Calculated properties

- orthorhombic Mo2N8Re4V3 in Pmn21: r2SCAN crystal density 11.40 g/cm³, atomisation energy per atom 6.14 eV per atom, electronic density of states at the Fermi level N(E_F) 0.19 per eV per atom